Crystal; Case; Theory; ΔZPE of reaction (separated reactants → product) [eV]
Si(100)-(2×1) passivated with one F per dimer atom (two per dimer); "etch step (*Si)2(*SiF)GeF + F2(g) → (*Si)2GeF2 + *SiF2 (F2 breaking the Ge-Si dimer bond; Ge in place of the reacting Si atom), 1.18 nm² supercell"; r2SCAN+rVV10; 0.07